{"formula": "gaseous Pt(NH2)(acac)", "case": "name: (acetylacetonato)(amido)platinum", "xc": "G0W0@ωB97X-D3(BJ)//ωB97X-D3(BJ)", "remark": "not checked against measurements", "EB of occupied level 19 (numbered from the HOMO, degenerate levels grouped) [eV]": 16.9, "EB of occupied level 20 (numbered from the HOMO, degenerate levels grouped) [eV]": 18.1, "EB of occupied level 21 (numbered from the HOMO, degenerate levels grouped) [eV]": 19.5, "EB of occupied level 22 (numbered from the HOMO, degenerate levels grouped) [eV]": 22.8, "EB of occupied level 23 (numbered from the HOMO, degenerate levels grouped) [eV]": 24.1, "EB of occupied level 24 (numbered from the HOMO, degenerate levels grouped) [eV]": 24.8}